Relaxed structures from a DFT study of an O vacancy near the interface of HfO2/SiO2 on Si(110)

They can include metastable forms and reference structures, such as a clean host or a free molecule. Learned potentials proposed many of the starting structures, and made any amorphous part.

A reaction's end (H5Hf34O129Si122, charge +1), relaxed in r2SCAN:
290
Lattice="10.8885 0 0 0 11.549 0 -0.6497 0.8591 35.8661" pbc="T T T"
Si 2.398 5.835 0.162
Si 8.011 5.992 0.232
Si 6.704 7.966 0.245
Si 2.532 9.858 0.245
Si 6.754 3.947 0.314
Si 1.185 7.894 0.31
Si 7.91 10.02 0.334
Si 6.502 0.356 0.521
Si 8.095 2.04 0.515
Si 2.579 2.117 0.467
Si 1.103 3.924 0.527
Si 1.219 0.215 0.555
Si 3.929 5.948 2.068
Si 9.334 5.963 2.237
Si 5.305 7.894 2.17
Si 3.89 9.787 2.209
Si 5.359 4.056 2.252
Si 10.726 7.896 2.272
Si 9.33 9.832 2.262
Si 5.184 0.19 2.396
Si 10.753 0.158 2.439
Si 9.43 2.089 2.412
Si 3.938 2.167 2.364
Si 10.693 4.042 2.433
Si 2.598 5.97 4.103
Si 6.622 7.875 4.147
Si 6.646 0.168 4.237
Si 6.664 4.059 4.212
Si 8.015 5.98 4.186
Si 1.195 7.874 4.198
Si 2.571 9.778 4.184
Si 7.998 9.789 4.204
Si 1.252 0.171 4.284
Si 2.55 2.143 4.255
Si 7.985 2.105 4.251
Si 1.213 4.074 4.291
Si 5.288 0.18 6.145
Si 10.733 0.177 6.145
Si 3.944 2.12 6.145
Si 5.295 4.048 6.127
Si 3.923 5.963 6.085
Si 9.37 5.971 6.12
Si 5.29 7.874 6.085
Si 10.751 7.876 6.143
Si 3.943 9.795 6.115
Si 9.371 9.794 6.134
Si 9.379 2.114 6.161
Si 10.733 4.052 6.206
Si 8.005 5.967 8.031
Si 6.627 7.872 8.014
Si 1.242 11.724 8.016
Si 2.587 2.115 8.064
Si 8.015 2.114 8.085
Si 1.225 4.035 8.127
Si 6.653 4.036 8.056
Si 2.593 5.948 8.061
Si 1.239 7.884 8.059
Si 2.597 9.803 8.059
Si 7.993 9.79 8.059
Si 6.648 11.734 8.064
Si 9.427 5.976 9.902
Si 5.27 7.868 9.939
Si -0.172 11.707 9.857
Si 3.915 2.123 10.012
Si 9.428 2.106 9.982
Si 5.329 4.013 10.009
Si 3.938 5.917 10.025
Si -0.119 7.894 9.975
Si 3.932 9.806 10.023
Si 9.369 9.796 9.975
Si 5.285 11.736 9.982
Si -0.141 4.058 10.062
Si 1.16 11.707 11.73
Si 2.39 2.152 11.837
Si 6.869 4.003 11.826
Si 8.108 5.979 11.803
Si 6.723 7.858 11.768
Si 8.127 2.04 11.935
Si 1.271 7.843 11.886
Si 8.047 9.811 11.941
Si 6.678 11.753 11.869
Si 2.592 5.92 11.998
Si 2.547 9.817 11.965
Si 1.064 4.062 12.118
Si 5.152 0.398 13.627
Si 3.824 2.301 13.61
Si 5.403 4.024 13.579
Si 5.414 7.976 13.671
Si -0.075 11.699 13.681
Si 4.122 5.96 13.825
Si 9.308 6 13.806
Si -0.051 7.791 13.793
Si 9.515 9.693 13.832
Si 4.106 9.875 13.756
Si 9.3 1.904 14.008
Si 10.48 3.999 14.132
O 1.268 11.874 14.679
H 5.854 0.656 14.891
H 8.316 6.197 14.903
O 6.411 8.345 14.93
O 3.246 2.75 15.135
O 0.848 7.853 15.207
O 8.297 1.461 15.293
O 5.628 3.829 15.28
O 3.533 5.447 15.322
O 8.797 9.37 15.302
O 3.875 9.632 15.39
O 0.245 4.207 15.667
Si 4.07 3.985 15.863
Si 7.312 9.215 15.933
O 6.888 10.785 16.16
Si 1.3 11.577 16.255
O 0.441 10.214 16.435
Si 7.74 0.566 16.517
Si 0.906 8.668 16.591
H 6.338 2.356 16.802
Si 3.455 9.894 16.905
O 2.76 11.36 16.905
O 0.613 1.219 17.044
Si -0.147 4.5 17.196
O 2.392 8.703 17.243
O 6.63 1.587 17.334
O 9.377 5.379 17.349
O 7.196 8.462 17.34
O 4.039 3.855 17.455
O 8.845 11.738 17.612
O -0.097 8.062 17.678
O 1.033 5.286 17.984
O 10.429 3.18 18.077
O 4.53 9.908 18.121
Si 0.519 1.962 18.453
Si 8.628 5.779 18.702
O 7.034 5.904 18.651
O 1.96 2.374 19.106
Si 6.266 1.854 19.208
O 8.969 7.345 19.181
Hf 6.827 7.97 19.184
Si 10.463 8.033 19.238
O 7.18 3.185 19.333
Hf 3.676 3.758 19.388
Hf 9.125 11.192 19.482
Si 1.234 5.566 19.585
O -0.065 1.018 19.668
O 4.728 7.904 19.686
Si 4.199 9.488 19.676
O 2.822 5.57 19.82
O 7.73 9.663 19.817
O 7.208 0.633 19.869
O 0.589 7.016 19.979
O 10.37 9.475 19.975
O 8.981 4.984 20.075
O 2.735 9.898 20.183
O 0.586 4.398 20.49
O 5.02 4.848 20.493
Hf 6.981 4.591 20.712
O 5.244 10.103 20.739
O 6.707 6.763 21.013
Hf 1.685 1.446 21.149
O 3.274 2.811 21.129
Hf 4.482 6.675 21.464
O 9.019 11.358 21.511
Hf 6.912 10.784 21.553
Hf 10.09 4.685 21.914
O 6.34 3.07 22.034
O 3.069 7.998 22.028
O 0.727 11.226 22.004
O 9.561 7.464 22.097
O 3.189 12.036 22.06
Hf 9.991 9.462 22.213
Hf 2.491 10.012 22.215
Hf 4.61 2.11 22.407
O 8.051 5.034 22.537
O 7.79 9.227 22.528
O 9.44 2.901 22.661
O 5.693 11.922 22.681
O 1.028 2.213 22.828
O 3.359 5.612 22.817
Hf 7.738 7.159 22.797
O 0.495 5.56 23.009
O 0.926 8.814 22.977
O 5.603 7.413 23.121
Hf 10.118 0.92 23.238
Hf 1.747 6.998 23.468
Hf 7.578 2.957 23.712
O 3.792 9.981 23.847
O 8.224 1.06 23.919
O 3.612 3.039 23.86
O 9.742 10.518 23.871
O 5.9 4.746 24.453
O 5.874 1.939 24.634
Hf 3.943 4.964 24.633
Hf 4.997 11.57 24.646
Hf 4.908 8.459 24.682
O 6.337 10.05 24.666
Hf 1.875 2.34 24.838
O 8.298 6.796 24.754
O 3.316 7.14 24.839
O 0.161 1.165 25.019
O 3.16 0.792 25.29
O 2.003 4.33 25.376
O 0.669 6.818 25.361
Hf 8.307 10.483 25.452
O 7.879 3.519 25.622
Hf 7.116 5.468 26.01
O 9.822 9.242 26.023
O 5.819 7.083 26.052
Hf 9.79 7.349 26.111
O 8.855 11.996 26.498
O 5.413 11.852 26.649
Hf 6.344 2.369 26.671
O 3.814 5.49 26.729
O 4.553 9.293 26.664
O 1.566 2.028 26.926
Hf 1.663 5.721 26.911
O 7.414 9.7 27.081
Hf -0.122 12.052 27.064
O 4.33 2.581 27.178
O 8.561 6.144 27.316
Hf 3.241 0.786 27.439
O 6.143 4.319 27.351
O 1.707 10.842 27.409
Hf 4.445 7.39 27.546
O 0.087 4.617 27.604
O 2.448 7.616 27.651
O -0.068 7.322 27.944
Hf 5.827 10.204 27.991
Hf 1.073 9.049 28.281
Hf 4.354 4.2 28.437
O -0.462 1.721 28.507
O 6.788 1.872 28.498
O 2.408 4.544 28.528
O 10.312 10.411 28.474
Hf 0.987 3.026 28.761
Hf 9.717 5.66 28.987
O 5.415 8.516 29.005
O 4.319 11.452 28.998
O 4.865 6.069 29.083
O 2.602 1.798 29.276
O 7.914 11.368 29.447
O 8.194 4.654 29.766
Si 9.34 10.633 29.764
Si 7.264 1.251 29.896
O 1.645 8.972 30.103
O 0.137 4.359 30.151
O 4.632 3.301 30.315
O 8.857 9.208 30.259
Hf 4.078 1.138 30.604
O 8.331 2.206 30.619
O 9.716 6.839 30.572
Hf 5.317 7.186 30.715
O 10.217 11.444 30.841
O 6.015 0.951 30.868
Si 8.13 3.747 31.098
O 7.175 7.423 31.198
Si 8.708 7.919 31.204
O 3.928 8.392 31.353
O 0.355 2.28 31.547
Si 2.333 8.456 31.498
Si 0.007 3.872 31.712
Si 5.141 4.019 31.732
O 4.758 5.563 31.762
O 6.739 3.877 31.896
O 1.765 6.986 31.872
Si -0.311 0.867 32.066
O 9.351 4.081 32.134
O 3.257 11.713 32.089
O 1.078 4.606 32.67
O 9.064 8.403 32.705
O 1.948 9.453 32.698
O 4.385 3.031 32.801
O 9.236 1.132 32.916
O 0.798 11.737 33
Si 2.223 10.992 33.109
Si 1.265 6.157 33.161
O -0.206 6.603 33.629
Si 9.585 7.697 34.045
Si 4.338 3.012 34.439
O 2.257 6.385 34.443
Si 8.966 1.149 34.501
O 2.69 10.968 34.669
O 8.389 6.923 34.81
O 8.153 2.489 34.926
O 2.796 3.032 34.917
O 5.108 4.37 34.915
H 5.144 8.811 34.924
O 8.198 11.322 34.902
O 5.03 1.651 34.994
O -0.618 8.824 34.981
O -0.478 1.248 35.183
H -0.494 4.611 35.255

A reaction's end (H5Hf34O129Si122, charge +1), relaxed in r2SCAN:
290
Lattice="10.8885 0 0 0 11.549 0 -0.6497 0.8591 35.8661" pbc="T T T"
Si 2.397 5.841 0.164
Si 8.009 5.994 0.225
Si 6.699 7.966 0.239
Si 2.531 9.86 0.249
Si 6.751 3.948 0.304
Si 1.183 7.898 0.312
Si 7.904 10.02 0.328
Si 6.497 0.356 0.514
Si 8.09 2.041 0.509
Si 2.577 2.12 0.456
Si 1.102 3.928 0.518
Si 1.216 0.218 0.551
Si 3.925 5.952 2.065
Si 5.354 4.059 2.24
Si 9.328 5.966 2.231
Si 5.301 7.897 2.166
Si 3.886 9.79 2.21
Si 10.718 7.9 2.267
Si 9.324 9.835 2.256
Si 5.179 0.195 2.389
Si 10.747 0.161 2.434
Si 9.424 2.091 2.406
Si 3.932 2.17 2.353
Si 10.687 4.045 2.423
Si 2.589 5.974 4.095
Si 6.615 7.879 4.143
Si 6.639 0.173 4.23
Si 2.54 2.148 4.244
Si 7.979 2.109 4.247
Si 6.658 4.062 4.199
Si 8.008 5.983 4.179
Si 1.187 7.878 4.192
Si 2.563 9.783 4.181
Si 7.99 9.794 4.197
Si 1.243 0.175 4.281
Si 1.203 4.078 4.283
Si 5.278 0.187 6.135
Si 10.723 0.181 6.142
Si 3.934 2.125 6.133
Si 5.285 4.052 6.109
Si 3.914 5.968 6.074
Si 9.36 5.977 6.114
Si 5.28 7.879 6.08
Si 10.741 7.882 6.136
Si 3.934 9.801 6.111
Si 9.361 9.799 6.128
Si 9.369 2.118 6.162
Si 10.723 4.057 6.2
Si 6.641 4.041 8.036
Si 2.581 5.954 8.047
Si 7.992 5.974 8.023
Si 1.231 7.892 8.049
Si 6.613 7.879 8.013
Si 7.978 9.798 8.05
Si 1.23 11.73 8.013
Si 6.634 0.192 8.054
Si 2.576 2.119 8.052
Si 8.002 2.118 8.088
Si 1.214 4.039 8.12
Si 2.587 9.81 8.053
Si 9.419 5.988 9.89
Si 5.255 7.875 9.941
Si 10.703 11.715 9.855
Si 3.9 2.124 9.999
Si 9.412 2.11 9.995
Si 5.314 4.017 9.98
Si 3.923 5.922 10.009
Si -0.133 7.909 9.96
Si 3.916 9.814 10.022
Si 9.356 9.805 9.962
Si 5.275 11.739 9.972
Si -0.158 4.062 10.052
Si 1.13 11.716 11.74
Si 2.37 2.155 11.822
Si 6.868 4.009 11.776
Si 8.098 5.987 11.787
Si 6.712 7.869 11.771
Si 1.246 7.86 11.874
Si 8.046 9.811 11.934
Si 6.678 11.755 11.851
Si 8.118 2.042 11.961
Si 2.548 5.934 11.96
Si 2.53 9.832 11.966
Si 1.038 4.059 12.107
Si 5.376 4.091 13.485
Si 5.166 0.427 13.608
Si 3.839 2.325 13.561
Si 5.394 8.002 13.671
Si 4.106 9.916 13.747
Si -0.115 11.693 13.695
Si 4.077 6.005 13.762
Si 9.289 5.981 13.796
Si -0.064 7.765 13.792
Si 9.503 9.672 13.84
Si 9.238 1.88 14.085
Si 10.449 3.971 14.123
O 1.243 11.834 14.686
H 5.864 0.698 14.869
H 8.295 6.19 14.889
O 6.359 8.324 14.97
O 3.279 2.77 15.092
O 5.636 3.948 15.163
O 0.841 7.777 15.209
O 3.502 5.475 15.257
O 8.766 9.328 15.292
O 8.267 1.46 15.382
O 3.869 9.706 15.384
O 0.246 4.188 15.65
Si 4.104 4.026 15.774
Si 7.282 9.228 15.928
O 6.856 10.782 16.139
Si 1.254 11.509 16.253
O 0.433 10.126 16.419
Si 7.627 0.597 16.619
Si 0.937 8.597 16.587
Si 3.455 9.901 16.907
O 0.505 1.124 17.033
O 2.697 11.338 16.958
Si -0.142 4.466 17.176
O 2.435 8.663 17.212
O 9.399 5.369 17.349
O 4.041 3.916 17.373
O 7.196 8.479 17.358
O 6.569 1.455 17.502
O 8.808 11.659 17.638
O -0.015 7.989 17.721
O 1.046 5.213 17.989
O 10.409 3.147 18.052
O 4.531 9.914 18.128
Si 0.456 1.899 18.416
Si 8.665 5.764 18.704
O 7.068 5.883 18.657
O 1.942 2.272 19.015
Si 6.321 1.823 19.098
Hf 3.597 3.559 19.225
O 8.998 7.328 19.187
Hf 6.879 7.981 19.185
H 5.383 5.367 19.276
Si 10.516 7.986 19.273
O 7.278 3.117 19.423
Hf 9.094 11.179 19.493
Si 1.261 5.469 19.591
O -0.103 1.018 19.686
O 4.779 7.897 19.689
Si 4.219 9.479 19.677
O 2.847 5.422 19.802
O 7.731 9.637 19.876
O 7.201 0.61 19.965
O 0.602 6.914 20.013
O 10.389 9.431 20.001
O 5.129 4.896 20.1
O 9.032 4.979 20.091
O 2.737 9.842 20.177
O 0.602 4.279 20.482
Hf 7.092 4.539 20.737
O 5.225 10.101 20.781
O 6.716 6.696 21.043
Hf 1.628 1.473 21.137
O 3.208 2.862 21.094
Hf 4.523 6.726 21.518
Hf 6.903 10.799 21.589
O 9.032 11.328 21.551
Hf 10.146 4.617 21.93
O 3.122 8.004 22.044
O 0.735 11.241 22.008
O 3.165 12.057 21.98
O 6.25 3.208 22.077
O 9.594 7.458 22.124
Hf 9.991 9.46 22.222
Hf 2.504 10.037 22.192
Hf 4.563 2.126 22.311
O 9.403 2.854 22.643
O 8.124 5.016 22.562
O 7.814 9.215 22.561
O 5.675 11.985 22.678
O 1.004 2.237 22.833
O 3.461 5.572 22.77
Hf 7.774 7.149 22.809
O 0.566 5.521 22.985
O 0.958 8.813 22.959
O 5.636 7.456 23.13
Hf 10.105 0.904 23.247
Hf 1.755 7.004 23.46
Hf 7.553 2.954 23.743
O 3.634 3.009 23.836
O 3.796 10.011 23.833
O 8.211 1.034 23.936
O 9.778 10.51 23.899
O 5.926 4.748 24.476
Hf 3.968 4.947 24.626
Hf 4.997 11.622 24.648
O 5.922 1.949 24.697
Hf 4.911 8.498 24.69
O 6.33 10.09 24.652
Hf 1.877 2.339 24.838
O 8.318 6.782 24.763
O 3.34 7.119 24.795
O 0.166 1.175 25.025
O 3.157 0.799 25.292
O 0.689 6.828 25.336
O 2.03 4.331 25.364
Hf 8.309 10.508 25.444
O 7.911 3.533 25.627
Hf 7.133 5.482 26.028
O 5.837 7.101 26.048
O 9.803 9.238 26.037
Hf 9.808 7.351 26.113
O 8.866 12.008 26.509
Hf 6.372 2.377 26.707
O 3.839 5.495 26.718
O 4.557 9.297 26.661
O 5.389 11.858 26.663
O 1.581 2.041 26.926
Hf 1.684 5.731 26.905
O 7.403 9.734 27.07
Hf -0.111 12.063 27.07
O 4.35 2.596 27.181
O 8.576 6.162 27.329
Hf 3.255 0.8 27.45
O 6.174 4.324 27.376
O 1.725 10.852 27.412
Hf 4.468 7.393 27.547
O 0.106 4.625 27.594
O 2.47 7.625 27.629
O -0.032 7.318 27.933
Hf 5.825 10.221 28
Hf 1.093 9.057 28.278
Hf 4.367 4.207 28.443
O -0.448 1.735 28.511
O 6.788 1.843 28.524
O 2.423 4.564 28.522
O 10.332 10.421 28.473
Hf 1.004 3.037 28.759
Hf 9.737 5.66 28.992
O 5.424 8.524 29.004
O 4.323 11.462 29.016
O 4.878 6.077 29.085
O 2.62 1.819 29.279
O 7.928 11.356 29.477
O 8.217 4.646 29.761
Si 9.365 10.633 29.77
Si 7.274 1.237 29.927
O 1.671 8.97 30.095
O 0.157 4.361 30.152
O 8.904 9.196 30.248
O 4.654 3.311 30.313
Hf 4.089 1.152 30.624
O 8.342 2.204 30.628
O 9.737 6.832 30.576
Hf 5.33 7.192 30.719
O 10.243 11.449 30.842
O 6.024 0.944 30.898
Si 8.146 3.748 31.1
O 7.195 7.426 31.176
Si 8.729 7.917 31.201
O 3.945 8.401 31.359
Si 2.35 8.46 31.499
O 0.368 2.284 31.555
Si 0.024 3.876 31.716
Si 5.156 4.026 31.735
O 4.773 5.57 31.764
O 6.755 3.886 31.896
O 1.781 6.991 31.869
Si -0.3 0.871 32.075
O 9.367 4.087 32.132
O 3.261 11.721 32.095
O 1.094 4.614 32.668
O 9.066 8.406 32.702
O 1.953 9.46 32.69
O 4.392 3.028 32.788
O 9.24 1.13 32.913
O 0.807 11.742 33.011
Si 2.229 10.996 33.118
Si 1.273 6.167 33.161
O -0.202 6.61 33.614
Si 9.589 7.7 34.044
Si 4.338 3.011 34.432
O 2.261 6.398 34.443
Si 8.962 1.148 34.499
O 2.698 10.963 34.674
O 8.392 6.924 34.803
O 8.148 2.489 34.918
O 2.794 3.033 34.902
O 5.109 4.369 34.897
H 5.14 8.812 34.917
O 8.19 11.321 34.892
O 5.028 1.649 34.983
O -0.613 8.829 34.975
O -0.484 1.246 35.18
H -0.491 4.621 35.241

A reaction's end (H5Hf34O129Si122, charge +1), relaxed in r2SCAN:
290
Lattice="10.8885 0 0 0 11.549 0 -0.6497 0.8591 35.8661" pbc="T T T"
Si 2.403 5.836 0.165
Si 8.013 5.992 0.215
Si 6.702 7.962 0.239
Si 6.757 3.942 0.299
Si 1.193 7.895 0.317
Si 2.536 9.859 0.253
Si 7.912 10.012 0.33
Si 6.506 0.348 0.52
Si 8.097 2.035 0.508
Si 2.578 2.113 0.462
Si 1.107 3.924 0.52
Si 1.217 0.212 0.553
Si 3.933 5.945 2.064
Si 5.362 4.054 2.238
Si 9.334 5.96 2.223
Si 5.307 7.891 2.167
Si 3.895 9.786 2.209
Si 10.726 7.893 2.269
Si 9.33 9.827 2.257
Si 5.187 0.189 2.393
Si 10.748 0.155 2.433
Si 9.429 2.087 2.405
Si 3.941 2.165 2.354
Si 10.693 4.04 2.424
Si 2.598 5.967 4.096
Si 6.622 7.871 4.143
Si 6.647 0.166 4.233
Si 2.55 2.141 4.244
Si 7.985 2.103 4.243
Si 6.664 4.056 4.199
Si 8.015 5.976 4.172
Si 1.196 7.87 4.192
Si 2.571 9.776 4.178
Si 7.996 9.786 4.197
Si 1.252 0.169 4.274
Si 1.213 4.072 4.281
Si 5.286 0.178 6.139
Si 10.732 0.174 6.134
Si 3.943 2.118 6.133
Si 5.294 4.045 6.112
Si 3.922 5.96 6.077
Si 9.37 5.968 6.105
Si 5.289 7.87 6.081
Si 10.749 7.873 6.133
Si 3.943 9.792 6.107
Si 9.37 9.791 6.125
Si 9.379 2.111 6.151
Si 10.733 4.049 6.196
Si 6.652 4.033 8.038
Si 8.006 5.963 8.014
Si 1.237 7.882 8.048
Si 6.628 7.868 8.01
Si 2.594 9.799 8.046
Si 7.989 9.789 8.047
Si 1.24 11.722 8.004
Si 2.585 2.112 8.051
Si 8.014 2.11 8.073
Si 1.222 4.031 8.117
Si 2.59 5.946 8.051
Si 6.645 11.732 8.056
Si -0.172 11.704 9.846
Si 9.429 5.973 9.883
Si 5.272 7.865 9.937
Si 3.913 2.121 9.996
Si 9.42 2.098 9.974
Si 5.326 4.012 9.987
Si 3.936 5.916 10.012
Si -0.125 7.895 9.96
Si 3.933 9.799 10.005
Si 9.366 9.796 9.96
Si 5.278 11.732 9.971
Si -0.144 4.05 10.051
Si 1.176 11.697 11.708
Si 2.4 2.143 11.827
Si 6.864 4.005 11.799
Si 8.102 5.981 11.775
Si 6.722 7.861 11.774
Si 8.104 2.029 11.917
Si 1.264 7.844 11.867
Si 2.556 9.806 11.945
Si 8.04 9.816 11.922
Si 6.653 11.742 11.868
Si 2.578 5.924 11.975
Si 1.067 4.053 12.101
Si 5.386 4.055 13.534
Si 3.844 2.295 13.595
Si 5.151 0.378 13.655
Si 5.42 7.978 13.686
Si -0.057 11.692 13.652
Si 4.096 5.976 13.799
Si 9.302 5.993 13.773
Si -0.068 7.794 13.768
Si 9.508 9.696 13.806
Si 4.088 9.856 13.761
Si 9.304 1.875 13.967
Si 10.452 3.979 14.083
O 1.27 11.891 14.668
H 5.874 0.628 14.908
H 8.31 6.189 14.87
O 6.383 8.353 14.975
O 3.268 2.751 15.113
O 5.625 3.913 15.214
O 0.798 7.888 15.203
O 8.379 1.391 15.271
O 3.505 5.451 15.288
O 8.798 9.347 15.275
O 3.776 9.541 15.375
O 0.168 4.165 15.64
Si 4.088 3.998 15.829
Si 7.329 9.218 15.946
O 6.93 10.783 16.2
Si 1.32 11.607 16.244
O 0.422 10.269 16.439
Si 7.805 0.572 16.541
Si 0.822 8.704 16.585
Si 3.399 9.839 16.896
O 2.776 11.336 16.887
O 0.728 1.286 17.054
Si -0.238 4.475 17.155
O 9.241 5.29 17.313
O 2.292 8.702 17.285
O 6.856 1.589 17.387
O 4.009 3.869 17.42
O 7.246 8.444 17.361
O -0.247 8.122 17.634
O 8.97 11.646 17.576
O 0.901 5.354 17.892
O 10.422 3.168 18.088
O 4.491 9.846 18.098
Si 0.585 2.01 18.467
Si 8.522 5.683 18.682
O 6.932 5.893 18.675
Si 6.323 1.587 18.907
H 5.001 0.93 18.98
O 1.982 2.486 19.168
O 8.976 7.205 19.246
Hf 6.858 7.998 19.202
Si 10.437 8.001 19.211
O 6.03 3.126 19.395
Hf 3.823 3.808 19.361
Hf 9.237 11.192 19.445
Si 1.212 5.581 19.476
O 0.038 1.006 19.661
O 2.789 5.488 19.673
Si 4.246 9.588 19.698
O 4.773 8.003 19.808
O 7.783 9.697 19.796
O 7.386 0.787 19.897
O 0.672 7.073 19.89
O 8.77 4.707 19.971
O 10.373 9.433 19.983
O 2.818 10.041 20.285
O 0.464 4.519 20.426
O 5.357 10.284 20.629
Hf 6.838 4.589 20.735
O 4.911 5.007 20.695
O 3.58 2.564 20.965
O 6.736 6.772 21.043
Hf 1.803 1.401 21.142
Hf 7.014 10.847 21.541
O 9.102 11.36 21.501
Hf 4.53 6.805 21.581
Hf 10.059 4.757 21.903
O 0.767 11.221 22.003
O 6.384 3.046 22.059
O 9.585 7.423 22.086
O 3.057 8.06 22.087
Hf 10.021 9.459 22.215
Hf 2.498 10.04 22.319
O 3.21 12.048 22.305
Hf 4.675 2.081 22.529
O 8.011 5.047 22.516
O 7.831 9.239 22.508
O 1.086 2.232 22.746
O 9.499 2.971 22.701
O 5.762 11.893 22.722
Hf 7.762 7.169 22.813
O 3.344 5.685 22.871
O 0.496 5.557 23.019
O 0.915 8.821 23.042
Hf 10.156 0.946 23.197
O 5.654 7.476 23.184
Hf 1.742 6.999 23.51
Hf 7.632 2.99 23.715
O 8.253 1.1 23.858
O 3.6 3.105 23.85
O 3.806 9.976 23.946
O 9.758 10.546 23.862
O 5.901 4.788 24.474
O 5.867 1.958 24.631
Hf 3.944 5.002 24.669
O 6.374 10.039 24.704
Hf 5.026 11.553 24.677
Hf 1.904 2.356 24.839
O 8.321 6.785 24.766
Hf 4.932 8.471 24.775
O 3.331 7.166 24.892
O 0.199 1.187 24.981
O 3.201 0.83 25.315
O 2.021 4.342 25.414
O 0.686 6.807 25.387
Hf 8.341 10.465 25.461
O 7.883 3.525 25.639
Hf 7.124 5.475 26.036
O 9.852 9.227 26.014
O 5.842 7.094 26.119
Hf 9.808 7.336 26.132
O 8.887 12.005 26.462
Hf 6.349 2.377 26.678
O 4.586 9.313 26.727
O 5.456 11.858 26.668
O 3.828 5.511 26.771
O 1.577 2.034 26.929
Hf 1.68 5.733 26.954
Hf -0.096 12.066 27.049
O 7.452 9.704 27.107
O 4.343 2.589 27.202
O 8.574 6.146 27.337
O 6.152 4.327 27.37
O 1.72 10.851 27.414
Hf 3.258 0.794 27.459
O 0.099 4.623 27.625
Hf 4.465 7.408 27.61
O 2.466 7.631 27.694
O -0.046 7.323 27.959
Hf 5.885 10.223 28.048
Hf 1.081 9.061 28.298
O -0.455 1.721 28.497
O 6.807 1.89 28.503
Hf 4.369 4.21 28.458
O 10.312 10.421 28.46
O 2.418 4.541 28.556
Hf 0.992 3.026 28.775
Hf 9.726 5.66 29.012
O 4.34 11.466 29.014
O 4.881 6.076 29.128
O 5.463 8.527 29.05
O 2.607 1.796 29.29
O 7.899 11.368 29.436
Si 9.336 10.636 29.748
O 8.2 4.661 29.791
Si 7.271 1.262 29.901
O 1.643 8.99 30.121
O 0.14 4.357 30.165
O 8.85 9.21 30.24
O 4.644 3.31 30.327
Hf 4.085 1.148 30.626
O 8.347 2.207 30.62
O 9.732 6.853 30.579
Hf 5.336 7.184 30.762
O 10.207 11.451 30.825
O 6.026 0.961 30.876
Si 8.14 3.744 31.116
O 7.197 7.424 31.235
Si 8.724 7.934 31.212
O 3.931 8.392 31.357
O 0.361 2.274 31.547
Si 2.337 8.454 31.509
Si 0.016 3.866 31.727
Si 5.151 4.013 31.753
O 4.777 5.559 31.8
O 6.749 3.863 31.915
O 1.771 6.98 31.868
Si -0.312 0.86 32.061
O 3.263 11.702 32.093
O 9.361 4.075 32.151
O 1.088 4.603 32.677
O 9.099 8.438 32.699
O 1.959 9.441 32.718
O 4.386 3.007 32.796
O 9.236 1.124 32.91
O 0.799 11.719 32.981
Si 2.226 10.986 33.117
Si 1.269 6.159 33.164
O -0.206 6.606 33.617
Si 9.596 7.711 34.042
Si 4.338 2.996 34.439
O 2.261 6.392 34.441
Si 8.97 1.139 34.498
O 2.69 10.978 34.674
O 8.385 6.941 34.785
O 8.159 2.481 34.921
O 2.794 3.02 34.908
O 5.11 4.356 34.899
H 5.142 8.811 34.917
O 8.199 11.313 34.895
O 5.031 1.636 34.991
O -0.604 8.828 34.982
O -0.469 1.233 35.168
H -0.487 4.617 35.243
